underdense amorphous InGaZnO4 of density 5.53 g/cm³, Ga atom (bonded to 4 O; 3.14 Å from the defect) at an O vacancy with one H 2.2 Å away (charge -1; as H on metal; the missing O was bonded to 2 In and 1 Ga; the metals nearest to the vacant site are In at 1.4 Å, In at 1.9 Å, Ga at 2.9 Å, Zn at 3.0 Å and Ga at 3.1 Å) by r²SCAN (remark: such values missed their lab check; a learned potential made the glass; it may ionize in a larger cell; metals trap two of the electrons, and in HSE06 such forms are almost never as stable as charge +1) -> quadrupole coupling C_Q of ⁷¹Ga -19.0 MHz, field-gradient asymmetry η 0.76
wurtzite GaN, Ta interstitial, net spin 1 μB at charge +4 and 0 μB at charge +3, in a metastable form at charge +3 by HISS + one-dimensional multiphonon theory with HSE06 coupling (remark: the same atoms are lower as another defect; an unsure charge correction; other routes probably dominate; such values missed their lab check badly, and real capture can be far faster) -> direct multiphonon capture cross-section at 300 K (electron capture at charge +4) 1.8e-21 cm²